DFT results

Task: estimate the DFT (r2SCAN) result for Cs3KTe2Cl8I4 in P-4m2.
Answer: formation energy -1.34 eV per atom

Q: What does DFT (r2SCAN) give for ZnCd4S3Se2 in Cm?
A: The lattice parameter a is 13.83 Å, the b is 4.134 Å and the c lattice constant is 10.20 Å.

Task: estimate the DFT (LDA) result for VMo3Ga2C2 in P3m1.
Answer: calculated electronic band gap 0.00 eV

Task: estimate the DFT (r2SCAN) result for the (10-10) surface of WCoGe in P-62m (15.6 Å film).
Answer: mean nearest-neighbor separation 2.400 Å, film thickness measured between the outermost atomic centers 14.72 Å and smallest interatomic separation 2.277 Å

Q: What does MACE-MPA-0 (machine-learned potential) give for PdRhSc2 in P4/mmm?
A: The elastic tensor component C44 is 45.98 GPa, the Voigt-Reuss-Hill Poisson ratio ν_VRH is 0.340, the longitudinal wave velocity of the polycrystalline aggregate is 4.921 km/s, the transverse sound velocity v_t of the polycrystalline aggregate is 2.422 km/s and the elastic Debye temperature θ_D is 312.2 K.

Q: What does hybrid DFT (HSE06) give for Ag3RuSc4 in P4/mmm?
A: The calculated electronic band gap is 0.00 eV.

Task: estimate the HISS result for a (11-20)-oriented film of RuRbF6 (thickness ≈ 8 Å, Br substituted for the outermost F).
Answer: net spin moment 0.38 Bohr magnetons per atom

Q: What does hybrid DFT (HSE06) give for a neutral vacant Mo site (Va_Mo) (next to 8 Mo) in Mo5W2Nb in I4/mmm (periodic cell with 32 atoms)?
A: The DOS within ~0.4 eV of E_F is 0.481 states/eV per atom.

Task: estimate the HISS result for AlTi2C (11-20) in R3m (t_film = 9.1 Å).
Answer: work function Φ 2.98 eV

Task: estimate the optB88-vdW result for RhPd3Y2Ge4 in P-4m2.
Answer: DOS within ~0.4 eV of E_F 0.505 states/eV per atom

Q: What does MACE-MPA-0 (machine-learned potential) give for neutral antisite Nb on the Ti sublattice (Nb_Ti) (site 3 of 3) in NbTi3Zr2N6 in P3m1 (48-atom host supercell, chemical potentials taken from the elemental phases)?
A: The E_f is 1.44 eV.

Q: What does hybrid DFT (HSE06) give for a neutral vacant Ta site (Va_Ta) (8-fold site) in Ta5Si3N in P6_3/mcm (periodic cell with 36 atoms)?
A: The DOS within ~0.4 eV of E_F is 0.310 states/eV per atom.

Task: estimate the DFT (r2SCAN) result for the (10-11) surface of Ti2V2W3 in R-3m (3.7 Å film).
Answer: DOS within ~0.2 eV of E_F 1.642 states/eV per atom

Task: estimate the MS-PBEl result for Cd2Ge2PSb3 in C2.
Answer: cell volume per atom 29.2 Å3/atom

Q: What does DFT-PBEsol give for the (10-10) surface of Mg2Ni3As in P63/mmc (4.3 Å film)?
A: The DOS within ~0.2 eV of E_F is 0.804 states/eV per atom.

Task: estimate the RS-DDH result for Mg2Zn8Se2Te5S3 in Pm.
Answer: calculated electronic band gap 1.75 eV

Task: estimate the r2SCAN+SOC result for Rb-site Ca (Ca_Rb) (10-fold site) in Rb3As2 in C2/c (1/18 substitution).
Answer: DOS within ~0.4 eV of E_F 0.734 states/eV per atom

Task: estimate the hybrid DFT (HSE06) result for VKCl6 (110) in F-43m (t_film = 6.8 Å).
Answer: mean nearest-neighbor separation 2.358 Å, film thickness measured between the outermost atomic centers 7.110 Å and smallest interatomic separation 2.184 Å

Q: What does vdW-DF-cx give for Ge-site Sb (Sb_Ge) (site 1 of 2) in Y8Ge5Sn in I-4 (1/10 substitution)?
A: The DOS within ~0.4 eV of E_F is 0.559 states/eV per atom.

Q: What does hybrid DFT (HSE06) give for Ge substituting for Cd in stannite Cu2CdSiTe4 in I-42m (1 in 4)?
A: The energy of substitution is 1.84 eV.

Task: estimate the DFT-PBEsol result for Si substituting for As (site 3 of 3) in In6AlPAs6 in Imm2 (1 in 12).
Answer: energy of substitution 1.36 eV

Task: estimate the HSEsol result for the (010) surface of InAlN2 in Pna21 (10.0 Å film).
Answer: electron affinity 3.81 eV

Task: estimate the DFT (LDA) result for a neutral F vacancy (next to 2 Mn) in MgMn2P2O8F2 in P1 (30-atom cell, from the pure elements) (remark: doubtful: it includes the strain energy of another functional's geometry).
Answer: E_f 3.91 eV

Q: What does hybrid DFT (HSE06) give for Sn substituting for Ga (site 2 of 7) in Ga7AlAs8 in P3m1 (1 in 21)?
A: The calculated largest energy gap near the Fermi level is 1.020 eV and the calculated gap between the highest occupied and lowest unoccupied levels is 0.000 eV.

Task: estimate the DFT (r2SCAN) result for the (10-10) surface of Hf3PtCu2Zn3 in P-62m (5.9 Å film).
Answer: DOS within ~0.2 eV of E_F 1.023 states/eV per atom

Q: What does DFT-PBEsol give for Co-site Mn (Mn_Co) in AlCo4Fe3 in P4/mmm (1/16 substitution)?
A: The DOS within ~0.4 eV of E_F is 0.681 states/eV per atom, the spin polarization near the Fermi level is -31.62 %, the total spin moment m_s of the cell is 55.13 μ_B and the maximum atom-resolved spin moment is 2.790 μ_B.

Task: estimate the hybrid DFT (HSE06) result for Ti4SiC2Sb (11-20) in P-6m2 (t_film = 6.2 Å).
Answer: work function Φ 3.45 eV

Task: estimate the hybrid DFT (HSE06) result for the (100) surface of NiCu2Al in I-4m2 (9.1 Å film).
Answer: calculated electronic band gap 0.00 eV

Task: estimate the HSEsol result for a neutral Li-on-Ti antisite in 3R-LiTiS2 in R-3m (52-atom cell).
Answer: DOS within ~0.4 eV of E_F 0.333 states/eV per atom

Task: estimate the hybrid DFT (HSE06) result for TaAsTe in Immm.
Answer: calculated electronic band gap 0.00 eV

Q: What does DFT-PBEsol give for AlW2NbN4 (11-20) in P3m1 (t_film = 4.5 Å)?
A: The electron affinity is 3.52 eV.

Task: estimate the DFT (r2SCAN) result for neutral antisite Ge on the Au sublattice (Ge_Au) (4-fold site) in Au6Ba2Ge3 in P31m (periodic cell with 33 atoms).
Answer: DOS within ~0.4 eV of E_F 0.375 states/eV per atom